Crystal & Symmetry & Method & Shortest Ba–Pt distance [Å] & Shortest Ba–Pd distance [Å] & Shortest Ba–Ag distance [Å] \\
\hline
Ba8PdPtAg2 & P2/m & r2SCAN & 3.14 & 3.17 & 3.34 \\